First-principles data

Formula, Space group, Theory, Result
tetragonal HfMg, "P4/nmm, No. 129", DFT-r2SCAN, mean Bader basin volume (Mg) 15.2 Å³; mean Bader basin volume (Hf) 29.4 Å³
tetragonal Pd2CaAsP, "I4mm, No. 107", DFT-r2SCAN, quadrupole coupling size (As) 95.5 MHz; highest NQR line (As) 47.7 MHz; field gradient Vzz (P) 4.48 ×10²¹ V/m²; field gradient's asymmetry (P) 0.00
tetragonal PtPd4MnAs, "P4/mmm, No. 123", DFT-r2SCAN, permittivity at 633 nm (ε1) -5.6; permittivity at 633 nm (ε2) 26
monoclinic RbGeH2, "C2, No. 5", DFT-HSE06, calculated least direct gap 2.82 eV; calculated band gap with spin-orbit coupling 2.72 eV
rhombohedral MnCaK2Cl6, "R-3, No. 148", r2SCAN+U+rVV10, electron mass (in the ab plane) 5.5 m_e
tetragonal Zn2NiTi, "I4/mmm, No. 139", DFT-r2SCAN, reflectance (450 nm) 47 %; reflectance (550 nm) 49 %; reflectance (633 nm) 52 %; reflectance (650 nm) 52 %
trigonal La2CaAs3, "P-3m1, No. 164", r2SCAN+rVV10, resistivity times mean free path along worst axis 24.9 ×10⁻¹⁶ Ω m²
orthorhombic Al3Au2IrZr2Hf, "Amm2, No. 38", DFT-r2SCAN, elastic constant (C44) 68.7 GPa; elastic constant (C55) 101 GPa; elastic constant (C66) 102 GPa
orthorhombic Ga4CuPdSr2, "Amm2, No. 38", DFT-r2SCAN, shear modulus 27.8 GPa; Young's modulus 71.8 GPa; Poisson ratio 0.29; density 6.07 g/cm³; hydrostatic bulk modulus 55.3 GPa; universal anisotropy index 0.81
rhombohedral AlIn2Ag4Sr, "R-3m, No. 166", DFT-r2SCAN, states at the Fermi level per eV per atom of its element (Sr 4d) 0.60; states at the Fermi level per eV per atom of its element (Ag 4d) 0.043; states at the Fermi level per eV per atom of its element (In 5s) 0.057; states at the Fermi level per eV per atom of its element (In 5p) 0.44; states at the Fermi level per eV per atom of its element (Al 3p) 0.29
monoclinic Sn3Ag2Te4, "C2/m, No. 12", r2SCAN+rVV10 shifted to the HSE06 gap, refractive index at long wavelengths 5.04; electronic permittivity 25.4; refractive index at 589 nm 4.73; birefringence at long wavelengths 0.940; birefringence at 589 nm 0.304; onset of direct absorption at 1 per μm 0.89 eV
orthorhombic Sc6Si5, "Ibam, No. 72", DFT-r2SCAN, absorption of a small sphere in water (400 to 700 nm) 16 μm²/μm³; absorption of a small sphere in water (700 to 1350 nm) 4.9 μm²/μm³
monoclinic C2H2Cu3I2N3, "P2/c, No. 13", r2SCAN+rVV10, calculated band gap 2.57 eV
BaCu4Sn2, I4/mcm, DFT-r2SCAN, mean Bader charge (Ba) 1.19 e; mean Bader charge (Cu) -0.19 e; mean Bader charge (Sn) -0.21 e
monoclinic TiSrBaS4, "P21/m, No. 11", r2SCAN+rVV10, hole mass (along b) 0.54 m_e; hole mass (at 18° from c) 4.9 m_e; hole mass (at 18° from the normal to the bc plane) 10 m_e
CuS2O6F2, P-1, r2SCAN+rVV10, bulk modulus 24 GPa